Ta3Mn4Ga (space group P4/mmm) / DFT (r2SCAN) / mean Bader effective charge QB of Ta 0.63 e / mean Bader effective charge QB of Mn -0.36 e / mean Bader effective charge QB of Ga -0.45 e
BaAg8Al4 (space group I4/mmm) / DFT (r2SCAN) / mean Bader effective charge QB of Ba 1.20 e / mean Bader effective charge QB of Ag -0.50 e / mean Bader effective charge QB of Al 0.70 e
Mg4GaGe3 (space group Pmm2) / DFT (r2SCAN) / mean Bader effective charge QB of Mg 1.58 e / mean Bader effective charge QB of Ga -1.37 e / mean Bader effective charge QB of Ge -1.65 e
Y2Fe3Rh2B4 (space group Fmmm) / DFT (r2SCAN) / mean Bader effective charge QB of Y 1.75 e / mean Bader effective charge QB of Fe -0.03 e / mean Bader effective charge QB of Rh -0.54 e / mean Bader effective charge QB of B -0.58 e
MgIrGa4 (space group Pmma) / DFT (r2SCAN) / mean Bader effective charge QB of Mg 1.59 e / mean Bader effective charge QB of Ir -1.66 e / mean Bader effective charge QB of Ga 0.02 e
MgIrB (space group P6222) / DFT (r2SCAN) / mean Bader effective charge QB of Mg 1.63 e / mean Bader effective charge QB of Ir -1.41 e / mean Bader effective charge QB of B -0.22 e
Au3In (space group P63/mmc) / DFT (r2SCAN) / mean Bader effective charge QB of Au -0.31 e / mean Bader effective charge QB of In 0.93 e
Ca2YPd2 (space group P4/mbm) / DFT (r2SCAN) / mean Bader effective charge QB of Ca 1.30 e / mean Bader effective charge QB of Y 0.89 e / mean Bader effective charge QB of Pd -1.74 e